## chalcopyrite CuBS2
PW91 results
mean atomic volume: 14.3 Å³ per atom

## Na2TaSbO6 (R-3), at 9 GPa
SevenNet-0+D3(BJ) (machine-learned potential) results
mean atomic volume: 11.1 Å³ per atom

## Pd2SiGe (P21)
DFT (PBE) results
shortest Pd–neighbor distance in the first coordination shell: 2.447 angstrom

## Cu3AuBr4 (No. 139)
PW91 results
remark: doubtful: it includes the strain energy of another functional's geometry
enthalpy of formation: -0.09 eV/atom

## Ti4CP2 (No. 189)
SevenNet-l3i5 (machine-learned potential) results
bulk modulus K: 153 GPa

## Mo4SeTe7 (P3m1)
rev-vdW-DF2 results
remark: doubtful
electron effective mass: 0.83 m_e

## SnSSe, 2D form
DFT (PBE) results
remark: doubtful
ionization potential (IP): 6.38 eV

## Co2PbSb (Amm2)
DFT (PBE) results
magnetization M: 0.00 μB per atom